Mo(PF₃) on Si-terminated tetragonal MoSi₂(112); rev-vdW-DF2; shortest bond from adsorbate Mo to surface Si 2.45 Å; shortest bond from adsorbate Mo to surface Mo 3.24 Å; Mo-P bond length within the adsorbate 2.37 Å; longest F-P bond length within the adsorbate 1.59 Å
MoO₂I₂ on Si-terminated Mo₃Si(110); rev-vdW-DF2; shortest bond from adsorbate Mo to surface Si 2.39 Å; shortest bond from adsorbate Mo to surface Mo 2.69 Å; shortest bond from adsorbate I to surface Mo 2.99 Å; shortest bond from adsorbate I to surface Si 3.14 Å; shortest bond from adsorbate O to surface Si 1.70 Å; shortest bond from adsorbate O to surface Mo 2.20 Å